SiMe3Cl adsorbed on bare anatase TiO2(001), coverage 0.78 per nm², reacted: split into SiC3H9 (on O) and Cl (on Ti), 1 Si-Cl bond opened / RPBE-D3//r²SCAN+rVV10 (remark: not checked against measurements; the real surface's reconstruction is left out; the surface is metastable, as it has a lower form; other products may be lower) / ΔE_ads, reactive, from the gas phase (exothermic < 0) -2.03 eV